DFT results

S impurity at the Σ9 (221)[1-10] symmetric tilt grain boundary in face-centered cubic Rh (one solute atom per 0.87 nm²) was studied in DFT-r2SCAN (remark: only its sign was checked against measurements; the host has moments that may be an artifact), where its Rice-Wang ΔW_sep per solute, most favorable free-surface site on either side of the fracture (< 0 embrittling) equals -1.88 eV and its ΔW_sep per unit area with the solute on its preferred fracture surface, at the most stable site equals -0.35 J/m².
substitutional Mo on the Al site at the Σ3 (111)[1-10] symmetric tilt grain boundary of CsCl-type RuAl (one solute atom per 0.62 nm²) was studied in RPBE (remark: not checked against measurements; the fracture surfaces are metastable), where its Rice-Wang ΔW_sep per solute, most favorable free-surface site on either side of the fracture (< 0 embrittling) equals -0.62 eV.
Within RPBE, Ru at the Ir(111)/α-quartz SiO2(0001) coincidence interface with O-terminated SiO2 (one solute atom per 0.83 nm², matched at 13:4 surface cells, rotated by 13.9°, SiO2 strained by -0.4% and -0.4%) (remark: the same calculation in r2SCAN missed its lab check; an idealized interface, with no sites tried inside the SiO2; the partner has distorted; the fracture surfaces are metastable; the bare oxygen-rich face may have a lower form) is found to have a ΔW_sep per solute atom (Rice-Wang), solute on the Ir fracture surface, negative for embrittlement of 0.25 eV.
chlorine at the (10-13)[1-210] symmetric tilt grain boundary in hcp ruthenium (one solute atom per 0.67 nm²) was studied in RPBE (remark: only its sign in r2SCAN was checked against measurements), where its Rice-Wang ΔW_sep per solute, most favorable free-surface site on either side of the fracture (< 0 embrittling) equals -5.06 eV.
Ag at the Σ11 (332)[1-10] symmetric tilt grain boundary in bcc Mo (one solute atom per 0.93 nm²) was studied in RPBE (remark: only its sign in r2SCAN was checked against measurements), where its Rice-Wang ΔW_sep per solute, most favorable free-surface site on either side of the fracture (< 0 embrittling) equals -1.47 eV.
Al at the coincidence interface of Ir(111) with β-Si3N4(0001) (one solute atom per 1.60 nm², matched at 25:3 surface cells, rotated by 30°, Si3N4 strained by 3.2% and 3.2%) was studied in DFT-r2SCAN (remark: this method missed its lab check; an idealized interface, with no sites tried inside the Si3N4; may not be fully relaxed; includes a transfer of charge that parted faces wouldn't have), where its ΔW_sep per solute atom (Rice-Wang), solute on the Si3N4 fracture surface, negative for embrittlement equals 2.33 eV and its ΔW_sep/A, solute on the Si3N4 fracture surface equals 0.23 J/m².
P substituted for Mo at the (211) twin boundary of C11b-type MoSi2 (one solute atom per 0.85 nm²) was studied in DFT-PBEsol (remark: not checked against measurements), where its Rice-Wang ΔW_sep per solute, most favorable free-surface site on either side of the fracture (< 0 embrittling) equals -2.56 eV.
H at the Σ3 (111)[1-10] symmetric tilt grain boundary in fcc Ir (one solute atom per 0.77 nm²) was studied in DFT-PBEsol (remark: only its sign in r2SCAN was checked against measurements), where its Δ(2γ_int) per solute atom in the Rice-Wang model, solute in the as-cleaved position (negative = embrittling) equals -1.43 eV.
Within DFT-PBEsol, C on an interstitial site at the (131) twin boundary in C54-structured TiSi2 (one solute atom per 0.73 nm², with a the shortest axis and c the longest) (remark: not checked against measurements) is found to have a Rice-Wang ΔW_sep per solute, most favorable free-surface site on either side of the fracture (< 0 embrittling) of 0.12 eV.
Within RPBE, Mo substituting for Co at the Σ11 (113)[1-10] symmetric tilt grain boundary in fluorite CoSi2 (one solute atom per 0.94 nm²) (remark: not checked against measurements; the fracture surfaces are metastable) is found to have a Rice-Wang ΔW_sep per solute, most favorable free-surface site on either side of the fracture (< 0 embrittling) of -0.29 eV.
N at the Σ5 (001) twist GB in fcc Cu (one solute atom per 0.64 nm²) was studied in DFT-PBEsol (remark: only its sign in r2SCAN was checked against measurements), where its Rice-Wang ΔW_sep per solute, most favorable free-surface site on either side of the fracture (< 0 embrittling) equals -1.00 eV.
Within RPBE, hydrogen at the coincidence interface joining Rh(111) to bcc Ta(110) (one solute atom per 0.75 nm², matched at 6:5 surface cells, rotated by 19.5°, Ta strained by -0.4% and -2.4%) (remark: the same calculation in r2SCAN missed its lab check; an idealized interface, with no sites tried inside the Ta; the conductor would break within itself first) is found to have a ΔW_sep per solute atom (Rice-Wang), solute on the Rh fracture surface, negative for embrittlement of -0.64 eV.